Sc<sub>4</sub>PtSnO (space group Cmcm, no. 63) | DFT-r2SCAN | mean Bader basin volume (Sc) 11.6 Å³ | mean Bader basin volume (Pt) 36.9 Å³ | mean Bader basin volume (Sn) 37.8 Å³ | mean Bader basin volume (O) 12.1 Å³